Calculated properties

## a-SiO₂ (4.1 OH/nm²), reaction [CH3O3S]* + Ru(tmm)(CO)3 → [CH3O3S]Ru(tmm)(CO)2* + CO (Ru(tmm)(CO)3 = tricarbonyl(trimethylenemethane)ruthenium) at a full inhibitor layer of methanesulfonic acid (bound by MeSO3H + OH* → CH3SO3* + H2O; 3.4 per nm²), 1.45 nm² cell
ωB97M-V//r2SCAN+rVV10 results
remark: not checked against measurements; from a constrained structure, not a true saddle; one patch of a glass that a learned potential made; the slab has a lower form
ΔE_TS (vs. separated reactants): 1.60 eV
energy barrier with respect to the adsorbed state: 2.32 eV

## bare TiN(100) slab, reaction [C2H6N]* + MoCp2H2 → H* + [C2H6N]MoH(C5H5)2 (MoCp2H2 = bis(cyclopentadienyl)dihydridomolybdenum) at a full inhibitor layer of bis(dimethylamino)dimethylsilane (bound by SiMe2(NMe2)2 → SiC4H12N* + C2H6N*; 1.1 per nm²), 1.78 nm² cell
optB88-vdW//r2SCAN+rVV10 results
remark: not checked against measurements; from a constrained structure, not a true saddle; the true top may be higher
ΔE_TS (vs. separated reactants): 2.07 eV

## W(110) (clean surface), reaction Mo(MeCp)(CO)2(NO) → Mo(MeCp)(CO)(NO)* + CO* (Mo(MeCp)(CO)2(NO) = dicarbonyl(methylcyclopentadienyl)(nitrosyl)molybdenum) at a full inhibitor layer of butanethiol (bound by BuSH → C4H9* + S* + ½ H2; 2.7 per nm²), 1.48 nm² cell
rev-vdW-DF2//r2SCAN+rVV10 results
remark: not checked against measurements; the inhibitors move aside, over an unknown barrier; the top may be a constrained point on the way into the layer
ΔE_TS (vs. separated reactants): 0.45 eV
increase in TS energy caused by the inhibitor, relative to the uninhibited surface, each at its best site: 6.24 eV

## bare Ru(0001), reaction RuO4 → RuO3* + O* at a full inhibitor layer of butylphosphonic acid (bound by BuPO3H2 → PC4H10O3* + ½ H2; 5.7 per nm²), 1.57 nm² cell
rev-vdW-DF2//r2SCAN+rVV10 results
remark: not checked against measurements; from a constrained structure, not a true saddle; includes a rearrangement of the surface; the inhibitors move aside, over an unknown barrier; the reference layer relaxed to a lower form; the top may be a constrained point on the way into the layer
ΔE_TS (vs. separated reactants): 1.72 eV
increase in TS energy caused by the inhibitor, relative to the uninhibited surface, each at its best site: 6.26 eV